Calculated properties

Task: estimate the r2SCAN meta-GGA result for MgAl3 (space group Pm-3m) (remark: doubtful).
Answer: ⟨vF⟩ 13.47 10⁵ m/s

Task: estimate the HSE06 hybrid DFT result for V2CuSi (space group P4/mmm) (on the lattice of V2CuAl) (remark: doubtful).
Answer: ⟨vF⟩ 5.281 10⁵ m/s

Task: estimate the PBEsol+SOC result for hcp Rh (space group P63/mmc) (at 4 GPa) (remark: doubtful).
Answer: ⟨vF⟩ 3.825 10⁵ m/s

Task: estimate the HSE06 hybrid DFT result for LaInZnSn (space group Pmmm) (remark: doubtful).
Answer: ⟨vF⟩ 6.617 10⁵ m/s

Q: What does vdW-DF-C09 give for PtZn2 (space group P-3m1) (remark: doubtful)?
A: The ⟨vF⟩ is 7.950 10⁵ m/s.

Task: estimate the WC result for ordered LuTe0.5S0.5 (space group R3m).
Answer: ⟨vF⟩ 3.383 10⁵ m/s

Q: What does LDA (VWN) give for Pt2AgZn (space group P4/mmm) (at 6 GPa) (remark: doubtful)?
A: The ⟨vF⟩ is 9.280 10⁵ m/s.

Q: What does r2SCAN meta-GGA give for CuZn2Si (space group Pmm2) (on the lattice of CuZn2Al) (remark: doubtful)?
A: The ⟨vF⟩ is 8.713 10⁵ m/s.

Q: What does r2SCAN meta-GGA give for ScIn2Al (space group P4/mmm) (remark: doubtful)?
A: The ⟨vF⟩ is 6.155 10⁵ m/s.

Q: What does DFT (PBEsol) give for Ir3In (space group Pm-3m) (remark: doubtful)?
A: The ⟨vF⟩ is 3.280 10⁵ m/s.

Q: What does HSE06 hybrid DFT give for In2PtAg (space group P4/mmm) (remark: doubtful)?
A: The ⟨vF⟩ is 11.39 10⁵ m/s.

Task: estimate the HSE12s result for MgMoRh2 (space group P4/mmm) (remark: doubtful).
Answer: ⟨vF⟩ 7.018 10⁵ m/s